{"compound": "TiTa2VCr5", "space_group": "Imm2", "method": "r2SCAN meta-GGA", "calculated VBM–CBM gap [eV]": 0.00}
{"compound": "intermetallic MnFeAl", "space_group": "I4mm, no. 107", "system": "(103) face", "method": "r2SCAN meta-GGA", "E_surf [J/m²]": 1.81}
{"compound": "Si2O3I2", "space_group": "C2, no. 5", "method": "r²SCAN+rVV10", "crystal density [g cm⁻³]": 3.24, "energy above the convex hull of competing phases [meV per atom]": 56, "E_coh [eV/atom]": 5.04}
{"compound": "BiScSnO5 (bismuth scandium tin oxide)", "space_group": "I4/mmm, no. 139", "method": "r²SCAN+rVV10", "magnetic moment per atom [Bohr magnetons per atom]": 0.00}
{"compound": "MgZn2GaN3 (magnesium zinc gallium nitride)", "space_group": "P6_3mc, no. 186", "method": "HSE06 hybrid DFT", "calculated min. direct gap [eV]": 1.43}
{"compound": "Cd2Cr4TeS7", "space_group": "R3m", "method": "r2SCAN meta-GGA", "volume per atom [A^3/atom]": 20.4}
{"compound": "SnGeO4", "space_group": "P2/c", "method": "r²SCAN+rVV10", "magnetic moment per atom [Bohr magnetons per atom]": 0.00}
{"compound": "Hf2GeO2", "space_group": "Amm2, no. 38", "method": "a learned potential, on a structure that the potential relaxed and DFT didn't", "volume after relaxation with a machine-learning interatomic potential instead of DFT [A^3/atom]": 13.89, "MLIP formation energy (MLIP-relaxed structure, no DFT relaxation) [eV/atom]": -2.447, "ΔE_MLIP vs. competing phases (MLIP-relaxed, not DFT-relaxed) [meV per atom]": 191}
{"compound": "ordered Cd0.2Zn0.8Te", "space_group": "P2_1, no. 4", "method": "r2SCAN meta-GGA", "magnetic moment per atom [Bohr magnetons per atom]": 0.00}
{"compound": "Ba2Cu2Se3 (barium copper selenide)", "space_group": "P2_1/m, no. 11", "method": "r2SCAN meta-GGA", "volume per atom [A^3/atom]": 26.0}
{"compound": "Ni2Pd6B (nickel palladium boride)", "space_group": "Pmmm, no. 47", "method": "r2SCAN meta-GGA", "crystal density [g cm⁻³]": 10.62, "energy above the convex hull of competing phases [meV per atom]": 52, "E_coh [eV/atom]": 4.56, "total DOS at the Fermi energy [per eV per atom]": 0.66}
{"compound": "CrNb15O13", "space_group": "P4/nmm", "method": "r2SCAN meta-GGA", "bulk modulus B0 [GPa]": 246}